Computed values

We ran r2SCAN on Li$_2$PtP$_2$ (P4/mbm) and found that its reflectance (450 nm) is 30 %, its reflectance (550 nm) is 26 %, its reflectance (633 nm) is 22 % and its reflectance (650 nm) is 22 %.
When Ag3Au4Ge (I4/mmm) is calculated with r2SCAN, the reflectance (450 nm) is 63 %, the reflectance (550 nm) is 69 %, the reflectance (633 nm) is 72 % and the reflectance (650 nm) is 72 %.
When SrPt$_3$Ge$_2$ (P6/mmm) is calculated with r2SCAN, the reflectance (450 nm) is 43 %, the reflectance (550 nm) is 57 %, the reflectance (633 nm) is 60 % and the reflectance (650 nm) is 60 %.
We ran r2SCAN on BiSc$_2$WO$_8$ (Cmmm) and found that its reflectance (450 nm) is 18 %, its reflectance (550 nm) is 20 %, its reflectance (633 nm) is 16 % and its reflectance (650 nm) is 15 %.
When PtBi$_2$Te (Pnma) is calculated with r²SCAN+rVV10, the reflectance (450 nm) is 59 %, the reflectance (550 nm) is 63 %, the reflectance (633 nm) is 64 % and the reflectance (650 nm) is 64 %.
We ran r2SCAN on Hf$_2$Zr$_3$In (Pmc2$_1$) and found that its reflectance (450 nm) is 55 %, its reflectance (550 nm) is 58 %, its reflectance (633 nm) is 58 % and its reflectance (650 nm) is 59 %.
When Ba$_2$Hg$_3$Pd$_7$O$_{14}$ (C2/m) is calculated with r2SCAN, the reflectance (450 nm) is 32 %, the reflectance (550 nm) is 32 %, the reflectance (633 nm) is 34 % and the reflectance (650 nm) is 34 %.
When Ca$_4$Au$_9$Al$_{13}$ (P$\bar{6}$m2) is calculated with r2SCAN, the reflectance (450 nm) is 48 %, the reflectance (550 nm) is 54 %, the reflectance (633 nm) is 70 % and the reflectance (650 nm) is 71 %.
We ran r²SCAN+rVV10 on AmOI (P4/nmm) and found that its reflectance (450 nm) is 17 %, its reflectance (550 nm) is 15 %, its reflectance (633 nm) is 15 % and its reflectance (650 nm) is 15 %.
We ran r2SCAN on ScRhPdAl (F$\bar{4}$3m) and found that its reflectance (450 nm) is 38 %, its reflectance (550 nm) is 33 %, its reflectance (633 nm) is 52 % and its reflectance (650 nm) is 55 %.
We ran r²SCAN+rVV10 on SbTe (Imm2) and found that its reflectance (450 nm) is 62 %, its reflectance (550 nm) is 57 %, its reflectance (633 nm) is 60 % and its reflectance (650 nm) is 60 %.
We ran r2SCAN on Y$_2$HfN$_3$ (I4/mmm) and found that its reflectance (450 nm) is 16 %, its reflectance (550 nm) is 4 %, its reflectance (633 nm) is 40 % and its reflectance (650 nm) is 53 %.
We ran r2SCAN on PtAuZn$_2$ (Pmm2) and found that its reflectance (450 nm) is 57 %, its reflectance (550 nm) is 61 %, its reflectance (633 nm) is 68 % and its reflectance (650 nm) is 70 %.
We ran r2SCAN on CaAu$_{10}$Sn (Pmmm) and found that its reflectance (450 nm) is 51 %, its reflectance (550 nm) is 56 %, its reflectance (633 nm) is 65 % and its reflectance (650 nm) is 67 %.
We ran r2SCAN on InGa$_2$Sn$_3$ (Pn$\bar{3}$m) and found that its reflectance (450 nm) is 72 %, its reflectance (550 nm) is 75 %, its reflectance (633 nm) is 80 % and its reflectance (650 nm) is 80 %.
When Pt$_3$Ag$_2$ (R$\bar{3}$m) is calculated with r2SCAN, the reflectance (450 nm) is 57 %, the reflectance (550 nm) is 64 %, the reflectance (633 nm) is 70 % and the reflectance (650 nm) is 71 %.
When CaMgIn (Pnma) is calculated with r2SCAN, the reflectance (450 nm) is 59 %, the reflectance (550 nm) is 63 %, the reflectance (633 nm) is 65 % and the reflectance (650 nm) is 64 %.
We ran r2SCAN on ScHfAu (C2/m) and found that its reflectance (450 nm) is 49 %, its reflectance (550 nm) is 51 %, its reflectance (633 nm) is 54 % and its reflectance (650 nm) is 54 %.
We ran r2SCAN on BaZnGa (P-1) and found that its reflectance (450 nm) is 45 %, its reflectance (550 nm) is 46 %, its reflectance (633 nm) is 48 % and its reflectance (650 nm) is 48 %.
When ZrAgAu (Imm2) is calculated with r2SCAN, the reflectance (450 nm) is 50 %, the reflectance (550 nm) is 55 %, the reflectance (633 nm) is 53 % and the reflectance (650 nm) is 53 %.
We ran r2SCAN on TiNiZn$_2$ (I4/mmm) and found that its reflectance (450 nm) is 47 %, its reflectance (550 nm) is 49 %, its reflectance (633 nm) is 52 % and its reflectance (650 nm) is 52 %.
When Pd2AgAu (R3m) is calculated with r2SCAN, the reflectance (450 nm) is 57 %, the reflectance (550 nm) is 64 %, the reflectance (633 nm) is 69 % and the reflectance (650 nm) is 69 %.
We ran r2SCAN on La$_2$Mg$_4$IrCu (Amm2) and found that its reflectance (450 nm) is 56 %, its reflectance (550 nm) is 58 %, its reflectance (633 nm) is 59 % and its reflectance (650 nm) is 59 %.
We ran r2SCAN on Cu2CoGa (P4/mmm) and found that its reflectance (450 nm) is 55 %, its reflectance (550 nm) is 56 %, its reflectance (633 nm) is 53 % and its reflectance (650 nm) is 54 %.